Simulation summary

compound	space group	theory	result
NbSnVS6	Cm, #8	rev-vdW-DF2	electronic DOS in a window of about ±0.2 eV centered on the Fermi energy 0.410 states/eV per atom; spin polarization P close to the Fermi level 41.58 %; maximum local spin moment 0.603 μB
MnMg3N2O	P4/mmm, #123	TM	electronic DOS in a window of about ±0.2 eV centered on the Fermi energy 0.221 states/eV per atom; spin polarization P close to the Fermi level 57.73 %; maximum local spin moment 2.969 μB
LuSi2	I41/amd, #141	DFT-r2SCAN	electronic DOS in a window of about ±0.2 eV centered on the Fermi energy 0.318 states/eV per atom
Ni2Au2In3Sn	Pmm2	SOGGA	electronic DOS in a window of about ±0.2 eV centered on the Fermi energy 0.423 states/eV per atom